Al (Fm-3m), in biaxial tension in (111), equal strains in the plane, free along its normal
functional: GGA-PBEsol
mean in-plane Cauchy stress at a biaxial strain of 0.8%: 1.05 GPa
mean in-plane Cauchy stress at a biaxial strain of 2%: 2.39 GPa
mean in-plane Cauchy stress at a biaxial strain of 4%: 4.15 GPa
mean in-plane Cauchy stress at a biaxial strain of 6%: 5.43 GPa
mean in-plane Cauchy stress at a biaxial strain of 8%: 6.23 GPa
mean in-plane Cauchy stress at a biaxial strain of 10%: 6.74 GPa

gaseous RhOI2, name: diiodooxorhodium
functional: ωB97M-V//ωB97X-D3(BJ)
multiplicity of the electronic ground state: 2

AlN(0001), with three F for every four top Al atoms, reaction Al* + F* + Hacac(g) → Al(acac)* + HF(g) at a top Al atom (originally bonded to 3 N and 3 F), 1.33 nm² supercell
functional: r2SCAN+rVV10
remark: not checked against measurements; the polar slab has an unscreened field
energy change on ligand uptake: -2.20 eV

amorphous indium gallium oxide with an atomic In:Ga ratio of 3:1, Ga atom (bonded to 4 O; 3.82 Å from the defect) at an O vacancy (charge 0; the missing O was bonded to 3 In and 1 Ga; nearest metals In at 1.9 Å, In at 2.2 Å, In at 2.5 Å, Ga at 3.1 Å and Ga at 3.5 Å)
functional: r²SCAN
remark: such values missed their lab check; a learned potential made the glass; it may ionize in a larger cell; includes a lasting rearrangement of the glass
⁷¹Ga NMR quadrupolar coupling parameter C_Q: -8.7 MHz
EFG tensor asymmetry: 0.40